Computed values

Formula	Symmetry	lab value	Theory	r2SCAN high-frequency relative permittivity
CdP2	Pna21	CdP2 (tetragonal): electronic permittivity 7.7 (single crystal, along c, 300 K, infrared reflectivity oscillator fit)	DFT (r2SCAN)	8.77